Calculated properties

Q: What does DFT (PBEsol) give for LiLaCdP2 (Pmmm) (at 2.5 gigapascals)?
A: The cell length a is 3.939 Å, the b is 4.047 Å, the length of lattice vector c is 5.814 Å, the density ρ is 5.738 g/cm^3, the mean nearest-neighbour (NN) spacing is 2.599 Å and the shortest Cd nearest-neighbour distance is 2.674 Å.